DFT results

HSE06 gives KCu2NbS4 (Ama2) a computed bandgap energy of 2.68 eV.
r2SCAN+D4 predicts that SbSeCl (P21/m) has a computed bandgap energy of 1.51 eV.
HSE06 predicts that MgVO(PO4)F2 (Aea2) has a computed bandgap energy of 3.52 eV.
HSE06 predicts that KGaSbH (Pmn21) has a computed bandgap energy of 1.56 eV.
HSE06 predicts that Sc(CN2)F (Pmmm) has a computed bandgap energy of 4.06 eV.
r2SCAN+rVV10 predicts that Ge2P2S6 (Pc) has a computed bandgap energy of 2.35 eV.
G0W0 with spin-orbit coupling predicts that MoTe2O7 (Pmn21) has a computed bandgap energy of 4.45 eV.
r²SCAN predicts that Yb2Pd3Ge5 (Ibam) has a computed bandgap energy of 0.00 eV.
HSE06 gives SrAl2As2 (R-3m) a computed bandgap energy of 0.59 eV.
HSE06 predicts that wurtzite GaAs has a computed bandgap energy of 1.44 eV. As measured, GaAs (phase not stated) has a band gap of 1.42 eV (crystalline material).
r²SCAN gives HgGe6Si12N24 (P-6) a computed bandgap energy of 1.04 eV.
PBE predicts that CaPd4In3 (Im-3m) has a computed bandgap energy of 0.00 eV.